We ran SevenNet-l3i5 (machine-learned potential) on SrSnF6 (space group Fm-3m, cubic) (remark: without LO-TO splitting) and found that its maximum zone-center phonon frequency (no LO-TO splitting) is 567 cm⁻¹. We ran PET-OMAD-S (machine-learned potential) on B5N4P (space group I-4, tetragonal) (remark: without LO-TO splitting) and found that its maximum zone-center phonon frequency (no LO-TO splitting) is 1082 cm⁻¹. We ran MACE-MPA-0 (machine-learned potential) on Hf2Ir (space group I4/mmm, tetragonal) (remark: without LO-TO splitting) and found that its maximum zone-center phonon frequency (no LO-TO splitting) is 170 cm⁻¹. When Ba6PtAs2 (space group C2/m, monoclinic) is calculated with PET-MAD-S 1.6 (machine-learned potential) (remark: without LO-TO splitting), the maximum zone-center phonon frequency (no LO-TO splitting) is 156 cm⁻¹. When Hf3TiS4Se4 (space group Pm) is calculated with SevenNet-0+D3(BJ) (machine-learned potential) (remark: without LO-TO splitting), the maximum zone-center phonon frequency (no LO-TO splitting) is 324 cm⁻¹. When Sr2TiPtO6 (space group I4/m, tetragonal) is calculated with GGA-PBEsol (remark: without LO-TO splitting), the maximum zone-center phonon frequency (no LO-TO splitting) is 796 cm⁻¹. We ran PET-OMat-S (machine-learned potential) on ZrRuAl (space group P-62m, hexagonal) (remark: without LO-TO splitting) and found that its maximum zone-center phonon frequency (no LO-TO splitting) is 331 cm⁻¹. When Sc3RuPt2 (space group P4/mmm) is calculated with GGA-PBEsol (remark: without LO-TO splitting), the maximum zone-center phonon frequency (no LO-TO splitting) is 323 cm⁻¹.